a-HfO2 (6.7 OH/nm²), reaction [C6H6N]* + GaMe3 → Me* + [C6H6N]GaMe2 (GaMe3 = trimethylgallium) at a full inhibitor layer of aniline (bound by aniline + OH* → C6H6N* + H2O; 4.2 per nm²), 1.19 nm² cell
functional: r²SCAN+rVV10
remark: not checked against measurements; one patch of a glass that a learned potential made
energy of the adsorbed products relative to the separated reactants: 0.97 eV
overall energy change of reaction from isolated reactants to isolated products: 0.70 eV